- Bi4W2TeO15 (C2/c, monoclinic): r²SCAN+U mass of O2 liberated in step 1 per unit mass of starting material 0.5 %
- K2TaVN4 (Pbca, orthorhombic): r²SCAN formation energy -1.03 eV per atom
- BaCaSiO4 (P2_12_12_1, orthorhombic), (0 1 2) face: r²SCAN (remark: perhaps lowered by a distortion) surface formation energy 0.95 J/m^2
- Be26PdS27 (F-43m, cubic): r²SCAN V/N 14.7 A^3/atom